Simulation summary

A neutral O interstitial in Y3O in P6322 (24-atom cell) was studied in r2SCAN, where its largest displacement of a host atom equals 0.060 angstrom. The (001) surface of ScSe2 in C2/m (20.9 Å film) was studied in r2SCAN, where its computed direct band gap equals 1.305 eV. Within SCAN, KAlSeS in C2 is found to have a strong-absorption edge at α = 10 × 10⁴ cm⁻¹ of 4.633 eV, a reflectance at 589 nm of 11.74 %, an optical constant n at 589 nm of 2.043, a 589 nm extinction coefficient of 0.000, an optical constant n at 193 nm of 2.457 and a 193 nm extinction coefficient of 1.193. Within r2SCAN, Vac_La[0] in La3Rh2AgIn3 in P31m (27-atom supercell, referenced to the pure elements) is found to have a formation energy E_f of 3.10 eV. Within r2SCAN, VGe2O6 in C2/c is found to have a θD from elastic constants of 497.9 K. Within r2SCAN+D3(BJ), As_S (site 4 of 4) in V2TaMoS8 in Pmm2 (1 out of 16) is found to have a density of states N(E) averaged over approximately EF ± 0.4 eV of 0.340 states/eV per atom, a spin polarization P close to the Fermi level of 10.65 %, a total magnetic moment per cell of 2.928 Bohr magnetons and a highest spin magnetic moment among all atomic sites of 1.105 Bohr magnetons. W_Cu in 2H delafossite YCuO2 (1 out of 8) was studied in HLE17, where its total magnetic moment per cell equals 1.017 Bohr magnetons and its highest spin magnetic moment among all atomic sites equals 0.874 Bohr magnetons. Within HSE06, a (11-20) slab of Ca4MgTe5 in R-3m (4.4 Å thick film) is found to have a VBM depth below vacuum of 5.30 eV.